According to hybrid DFT (HSE06), L12 TiPt₃ (remark: doubtful: the average over energy may be far from the value at the Fermi level itself, and can even change the other way) has a density of states within about 0.4 eV of the Fermi energy of 0.336 states/eV per atom.
According to DFT (r2SCAN), orthorhombic TaMoRu₂Si₂ [Pmm2, no. 25] (superlattice period 2 + 2) has a density of states within about 0.4 eV of the Fermi energy of 0.462 states/eV per atom.
According to optB88-vdW, tetragonal SrCaGe₂N₂ [P4mm, no. 99] (superlattice period 1 + 1) has a density of states within about 0.4 eV of the Fermi energy of 0.188 states/eV per atom, a GH of 38.84 GPa, a VRH Young's modulus of 97.94 GPa, a highest Γ-point phonon frequency of the simulation cell of 688.9 1/cm, a VRH Poisson's ratio of 0.261 and a polycrystalline P-wave velocity of 5.093 km s⁻¹.
According to DFT (r2SCAN), orthorhombic Au₃InBiSb [Cmmm, no. 65] (superlattice period 1 + 1) has a density of states within about 0.4 eV of the Fermi energy of 0.448 states/eV per atom.
At the PBEsol+SOC level, UPS [P4/nmm] (remark: doubtful) shows a density of states within about 0.4 eV of the Fermi energy of 1.381 states/eV per atom, a maximum site-projected spin moment of 1.232 μ_B and a largest magnitude of the atomic orbital moment μL of 1.569 μ_B. In the lab, it shows an ordered moment of 1.6 μB (ZrSiS type, for U).
At the vdW-DF-C09 level, tetragonal Cu₃In [I4/mmm, no. 139] (remark: doubtful: it relaxed to a cell whose proportions differ from the given one's by over 8%) shows a density of states within about 0.4 eV of the Fermi energy of 0.266 states/eV per atom.
At the DFT-LDA level, C54 TiGe2 [Fddd] shows a density of states within about 0.4 eV of the Fermi energy of 0.391 states/eV per atom.
According to DFT (r2SCAN), Hf2Ti2Te3Se3 [P-1] (2 + 2 superlattice) has a density of states within about 0.4 eV of the Fermi energy of 0.504 states/eV per atom, a spin polarisation in the vicinity of the Fermi level of 21.88 % and a maximum site-projected spin moment of 0.737 μ_B.
At the rMGGAC level, PdPtSi [P4/nmm] (1 + 1 superlattice) shows a density of states within about 0.4 eV of the Fermi energy of 0.308 states/eV per atom.
At the SCAN+rVV10 level, monoclinic ordered Ba₀.₅Sr₀.₅O₄ [P2/m, no. 10] (superlattice period 1 + 1) shows a density of states within about 0.4 eV of the Fermi energy of 1.119 states/eV per atom.
According to DFT (r2SCAN), HfGe2 [Cmcm] has a density of states within about 0.4 eV of the Fermi energy of 0.281 states/eV per atom.
According to DFT (r2SCAN), monoclinic OsRuN₄ [P2/m, no. 10] (superlattice period 1 + 1) has a density of states within about 0.4 eV of the Fermi energy of 0.389 states/eV per atom, a GH of 211.1 GPa, a VRH Young's modulus of 527.3 GPa, a VRH Poisson's ratio of 0.249, a polycrystalline P-wave velocity of 7.693 km s⁻¹ and a transverse wave speed cT in a polycrystalline solid of 4.447 km s⁻¹.
At the OFR2 level, tetragonal ScTi₃P₂ [I4mm, no. 107] shows a density of states within about 0.4 eV of the Fermi energy of 0.782 states/eV per atom.
According to optB88-vdW, rhombohedral Sc₄AuAg₂Cd [R3̄m, no. 166] has a density of states within about 0.4 eV of the Fermi energy of 0.993 states/eV per atom.
According to DFT (r2SCAN), orthorhombic Ag₃Al [Pmmn, no. 59] has a density of states within about 0.4 eV of the Fermi energy of 0.294 states/eV per atom.
At the DFT (r2SCAN) level, tetragonal LaYMgGa [P4mm, no. 99] shows a density of states within about 0.4 eV of the Fermi energy of 0.712 states/eV per atom.